Simulation summary

At the PBEsol (partly with r2SCAN force constants) + T-matrix and Boltzmann transport level, C-site Cr in 4H-SiC (P63mc, hexagonal) (4H structure, Cr relaxed from the quasi-cubic C site to an interstitial-like position next to the vacancy, defect charge +1, 3 unpaired spins, no electron-phonon scattering, defect density 1e20 cm^-3) (remark: the same calculation in r2SCAN missed its lab check on dopants that give free carriers; leaves out scattering by the defect's spin or reorientation; from a small supercell, whose images affect the defect strongly) shows a mean phonon-defect scattering rate from the mass change alone (2 THz) of 0.18 ns⁻¹, a mean phonon-defect scattering rate from the mass change alone (3 THz) of 1.1 ns⁻¹, a mean phonon-defect scattering rate from the mass change alone (4 THz) of 4.6 ns⁻¹, a mean phonon-defect scattering rate from the mass change alone (6 THz) of 60 ns⁻¹, a mean phonon-defect scattering rate from the mass change alone (8 THz) of 90 ns⁻¹ and a mean phonon-defect scattering rate from the mass change alone (12 THz) of 43 ns⁻¹.